Simulation summary

aqueous-phase [MnO4]−, tetrahedral, singlet by B3LYP-D4/C-PCM with no outer waters -> bond distance between manganese and the oxo oxygen 1.596 Å